Calculated properties

- NF3 (P213): the Bethe-Salpeter equation for an X-ray absorption spectrum (on r2SCAN's bands) BSE absorption cross-section at the first F K-edge peak 4.78 Mb